Computed values

Formula; System; Functional; Remark; Energy of the heaped or upright form less the flat-lying form [eV]
supported Re_6 cluster on a single layer of WSe₂; not reacted with the substrate; HSE06+D3(BJ)//r2SCAN+rVV10; "the same calculation in r2SCAN+rVV10 missed its lab check; the program warned about an electronic state"; -2.66